## Ti3Pd2 (space group I4/mmm, No. 139)
PBEsol+SOC results
remark: doubtful: it includes the strain energy of another functional's geometry
formation energy per atom: -0.40 eV/atom

## La2CuPS5 (space group Ima2, No. 46)
PET-OMat-S (machine-learned potential) results
remark: without LO-TO splitting
highest phonon wavenumber at q = 0 (without LO–TO splitting): 457 cm-1

## Mg6TiO8 (space group Fm-3m, No. 225), uniaxial [001] strain of +1.5%
LDA results
cell volume per atom: 9.7 Å³ per atom

## SnGeC (space group P3m1)
r2SCAN results
minimum optical phonon frequency ω_min at the Γ point (imaginary modes negative): -403.4 cm-1